Crystal; Symmetry; Functional; Structural energy difference relative to the Pnc2 form [meV atom⁻¹]
VOF3; P-421m; PBE+D3(BJ); -106.6